First-principles data

crystalline Nb3ScC4 on amorphous HfO2 with 2 O/nm² between them | r²SCAN (remark: a learned potential made the glass) | Φ$_{m}$,vac (separated metal slab) 4.686 eV | work per unit area to separate the interface without relaxation 3.581 J/m^2
Mg (0001) in contact with B-terminated MgB$_{2}$ (0001) | r²SCAN+rVV10 | work of interfacial separation per unit area 4.03 J/m^2 | W$_{adh}$ (upper limit 2 × metal surface energy) 1.33 J/m^2 | contact angle (CA) 0 deg | interface spacing 1.63 Å
Rh (111) in contact with Sr-terminated SrHfO$_{3}$ (101) | r²SCAN+rVV10 (remark: this method failed a lab check: a work of adhesion's change between two substrates) | work of interfacial separation per unit area 1.14 J/m^2 | W$_{adh}$ (upper limit 2 × metal surface energy) 1.14 J/m^2 | contact angle (CA) 125 deg
HfSi$_{2}$ on a GaAs (001) substrate | r²SCAN | specific interfacial energy 0.09 J/m^2